Calculated properties

crystal & system & method & remark & reaction threshold energy from thermochemistry at 0 K [eV] \\
\hline
formation of rearranged Sn(O$_2$CH)⁻ and neutral O$_2$CH by DEA to gaseous Sn(O$_2$CH)$_2$ & - & CCSD(T)//ωB97X-D3(BJ) & not checked against measurements & 3.43 \\
gas-phase dissociative ionization e⁻ + Fe(acac)3 → Fe(acac)2⁺ + acac + 2 e⁻ & acac: acetylacetonato & PBE0-D3(BJ)//ωB97X-D3(BJ) & not checked against measurements & 8.72 \\